{"compound": "Ca-Mg-Pd compound CaMgPd", "space_group": "Pnma, No. 62", "system": "(210) face", "method": "r2SCAN", "surface formation energy [J/m^2]": 0.83}
{"compound": "strontium tungsten oxide SrW2O7", "space_group": "P-1, No. 2", "method": "r2SCAN", "formation energy per atom [eV atom⁻¹]": -2.62}